Computed values

Formula & Space group & Case & Theory & Isomer shift (IS) at the Sn site relative to CaSnO3 or SnO2 [mm/s] & Sn quadrupole splitting [mm/s] & EFG V_zz (Sn) [×10²¹ V/m²] & tin electric field gradient (EFG) asymmetry parameter \\
\hline
Au3La2SnZn4 & P-4m2, #115 & 119Sn nuclear gamma resonance (NGR) spectrum & r²SCAN & 1.89 & 1.32 & -15.9 & 0.00 \\
CuScSe3Sn & C2/m, #12 & 119Sn nuclear gamma resonance (NGR) spectrum & r²SCAN & 3.87 & -0.55 & 6.50 & 0.38 \\
Cl8MnSnSr2 & P2/m, #10 & 119Sn nuclear gamma resonance (NGR) spectrum & r2SCAN+rVV10 & 4.37 & -0.38 & 4.56 & 0.12 \\
NbO6SnYb2 & C2/m, #12 & 119Sn nuclear gamma resonance (NGR) spectrum & r²SCAN & 3.91 & -1.33 & 15.5 & 0.48 \\
Ga2Mg3Sn & P4/mmm, #123 & 119Sn nuclear gamma resonance (NGR) spectrum & r²SCAN & 2.43 & 0.68 & -8.21 & 0.00 \\
MgO7P2Sn & P-1, #2 & 119Sn nuclear gamma resonance (NGR) spectrum & r²SCAN & 4.01 & -1.21 & 12.8 & 0.95 \\
BaGaHSn & P3m1, #156 & 119Sn nuclear gamma resonance (NGR) spectrum & r²SCAN & 1.86 & 1.30 & -15.7 & 0.00 \\
BaPd2S4Sn & I-42m, #121 & 119Sn nuclear gamma resonance (NGR) spectrum & r²SCAN & 1.86 & 0.31 & -3.73 & 0.00 \\